First-principles data

NaLaRu2O6 (I-42m), -0.8% biaxial strain in the (001) plane; PBE; εzz (z normal to the (001) plane): 0.610 %
W2TiGeSi5 (I4mm), +1% biaxial strain in the (001) plane; PBEsol; εzz (z normal to the (001) plane): -0.440 %
CeCu2Ge2 (I4/mmm, No. 139), biaxial ε∥ = +2.25%, (001) plane; PBE; εzz (z normal to the (001) plane): -2.287 %
SnPb3O4 (I4mm, No. 107), biaxial ε∥ = -1.2%, (001) plane; rev-vdW-DF2; εzz (z normal to the (001) plane): 1.755 %
Ta5Nb5Si6 (I-4, No. 82), biaxial ε∥ = +2.4%, (001) plane; PBE; εzz (z normal to the (001) plane): -1.674 %
Li2PtF6 (P4_2/mnm, No. 136), biaxial ε∥ = +3%, (001) plane; PBEsol; εzz (z normal to the (001) plane): -1.633 %
chalcopyrite LiInTe2 (I-42d), +1.5% biaxial strain in the (001) plane; PBE; εzz (z normal to the (001) plane): -1.710 %
WO3 (P4/nmm, No. 129), biaxial ε∥ = -1.6%, (001) plane; LDA; εzz (z normal to the (001) plane): 1.380 %
Ge2SiN4 (I-42d, No. 122), biaxial ε∥ = +2%, (001) plane; PBEsol; εzz (z normal to the (001) plane): -2.151 %
cuprite Cu2O, biaxial ε∥ = +1.2%, (001) plane; PBEsol (remark: doubtful); εzz (z normal to the (001) plane): -2.195 %
BiSb3S2Te4 (R3m), -2.4% biaxial strain in the (001) plane; PBE+D3(BJ); εzz (z normal to the (001) plane): 2.655 %
MnO2 (P42nm), -3% biaxial strain in the (001) plane; PBE; εzz (z normal to the (001) plane): 2.424 %
RbMnTe2 (I-4m2, No. 119), biaxial ε∥ = +1.5%, (001) plane; PBEsol; εzz (z normal to the (001) plane): -2.769 %
CuS (P42/mmc), +2% biaxial strain in the (001) plane; PBEsol (remark: doubtful); εzz (z normal to the (001) plane): -1.450 %
Sr2MnS4 (I4/mmm, No. 139), biaxial ε∥ = +1.2%, (001) plane; PBEsol; εzz (z normal to the (001) plane): -0.789 %
rutile TiO2 (P42/mnm), +1% biaxial strain in the (001) plane; PBEsol; εzz (z normal to the (001) plane): -0.623 %
Ti4H5 (P-42m), -3% biaxial strain in the (001) plane; PBE; εzz (z normal to the (001) plane): 3.449 %
YBiSbO4Br (I4/mmm, No. 139), biaxial ε∥ = +1.5%, (001) plane; PBEsol; εzz (z normal to the (001) plane): -1.240 %
CoPt2NiAl4 (I4mm), -2% biaxial strain in the (001) plane; PBEsol; εzz (z normal to the (001) plane): 3.317 %
MnCo7 (P4/mmm, No. 123), biaxial ε∥ = +1%, (001) plane; PBEsol; εzz (z normal to the (001) plane): -1.522 %
HfZrSe4 (I-4m2), +0.75% biaxial strain in the (001) plane; PBEsol; εzz (z normal to the (001) plane): -0.414 %
YScPb (I4/mmm), -0.75% biaxial strain in the (001) plane; PBE; εzz (z normal to the (001) plane): 0.338 %
CsPbI3 (P4/mbm, No. 127), biaxial ε∥ = -1%, (001) plane; PBE; εzz (z normal to the (001) plane): 0.494 %
Pb2HfNbO6 (P4/mmm, No. 123), biaxial ε∥ = +0.75%, (001) plane; PBEsol; εzz (z normal to the (001) plane): -0.488 %